| formula | system | functional | remark | nuclear quadrupole coupling constant C_Q of ⁶⁷Zn [MHz] |
|---|---|---|---|---|
| amorphous In-Ga-Zn-O (In:Ga:Zn = 1:2:1) | Zn atom (bonded to 5 O; 3.62 Å from the defect) at an O vacancy with one H 3.5 Å away (charge -1; as H on metal; the missing O was bonded to 1 In and 2 Ga; the metals nearest to the vacant site are In at 1.5 Å, Ga at 1.7 Å, In at 2.6 Å, Ga at 2.9 Å and Ga at 3.2 Å) | HSE06 on r2SCAN geometries | such values missed their lab check; a learned potential made the glass; metals trap two of the electrons, and in HSE06 such forms are almost never as stable as charge +1 | 11.8 |